Computed values

GeB$_2$F$_8$ (C2) was studied in r2SCAN+rVV10 shifted to the HSE06 gap, where its onset of direct absorption at 1 per μm equals 7.34 eV, its calculated onset above band gap equals 0.05 eV, its onset of direct absorption at 10 per μm equals 7.46 eV, its direct absorption at 589 nm equals 0.00 per μm and its efficiency of an ideal solar cell 0.5 μm thick by direct absorption equals 0.0 %.
RuNiCrMo (Pmmm) was studied in r2SCAN, where its quadrupole coupling size (Cr) equals 4.15 MHz, its highest NQR line (Cr) equals 2.18 MHz, its field gradient Vzz (Ni) equals 0.61 ×10²¹ V/m², its field gradient's asymmetry (Ni) equals 0.98, its quadrupole coupling size (Ni) equals 2.38 MHz and its highest NQR line (Ni) equals 1.37 MHz.
Sr$_7$SiN$_6$ (Pbcn) was studied in r2SCAN, where its formation energy equals -0.92 eV per atom.
GaIr$_2$CaP (P4/nmm) was studied in HSE06, where its calculated band gap with spin-orbit coupling equals 0.00 eV.